DFT results

Formula; Case; Theory; Average QTAIM atomic charge of Sr [e]; Average QTAIM atomic charge of Zr [e]; Average QTAIM atomic charge of O [e]
t-phase ZrO2 (P42/nmc) with 3.12% Sr (cation-site basis) and 1.56% compensating O vacancies (O-site basis); clamped to the polar phase's (111) plane at +1% biaxial strain, in its own lowest orientation, one quasi-random Zr31SrO63 cell; r²SCAN+rVV10; 1.60; 2.69; -1.35